Crystal; Symmetry; lab value; Functional; Result
ThCuGa; P6_3/mmc; -; r²SCAN; "density 9.61 g/cm³; energy above competing phases 10 meV/atom; cohesive energy 4.68 eV/atom; states at Fermi level 0.52 per eV per atom"
Ag(OH)F; Cc; -; r²SCAN; "density 5.18 g/cm³; energy above competing phases 40 meV/atom; cohesive energy 3.16 eV/atom"
Au2In3Sb; Pn-3m; -; r²SCAN; "density 9.72 g/cm³; energy above competing phases 57 meV/atom; cohesive energy 2.96 eV/atom; states at Fermi level 0.37 per eV per atom"
Li3FeN2; Ibam; -; r²SCAN; "density 3.16 g/cm³; energy above competing phases -97 meV/atom; cohesive energy 3.73 eV/atom"
Lu2(CN2)3 (lutetium carbodiimide); R32; -; PBE; "density 4.56 g/cm³; energy above competing phases 43 meV/atom; cohesive energy 6.51 eV/atom"
Li4LaBr5; R3m; -; HSEsol; "density 4.39 g/cm³; energy above competing phases 24 meV/atom"
Ce4Ni15Al5; Amm2; -; r²SCAN; "density 7.61 g/cm³; energy above competing phases 25 meV/atom; cohesive energy 4.78 eV/atom; states at Fermi level 0.88 per eV per atom"
KCuZrSe3; Cmcm; -; r²SCAN; "density 4.90 g/cm³; cohesive energy 4.33 eV/atom"
U3Si (triuranium silicide); Fm-3m; U3Si (I4/mcm): density 15.6 g/cm³; PBE; "density 16.35 g/cm³; energy above competing phases 213 meV/atom; cohesive energy 5.88 eV/atom; states at Fermi level 1.59 per eV per atom"
Rb5Co2O7; Cmce; -; r²SCAN+U; "density 3.86 g/cm³; energy above competing phases 76 meV/atom"
Rb3Mn2F9; R-3m; -; r²SCAN+U+rVV10; "density 4.32 g/cm³; energy above competing phases 57 meV/atom; states at Fermi level 0.06 per eV per atom"
UMoB4; Pbam; -; r²SCAN; "density 9.87 g/cm³; states at Fermi level 0.47 per eV per atom"
Na3MgSbTe; R3m; -; r²SCAN+rVV10; "density 3.22 g/cm³; energy above competing phases 56 meV/atom; cohesive energy 2.57 eV/atom"
WO3 (tungstia); I4/mcm; WO3 (P21/c): density 7.29 g/cm³ (298 K); r²SCAN; "density 7.22 g/cm³; energy above competing phases 37 meV/atom"
Sr3MgCoO6; R-3c; -; r²SCAN+U; "density 5.10 g/cm³; energy above competing phases 161 meV/atom"
Li4CdO3; R-3m; -; r²SCAN; "density 4.20 g/cm³; energy above competing phases 1 meV/atom; cohesive energy 3.79 eV/atom"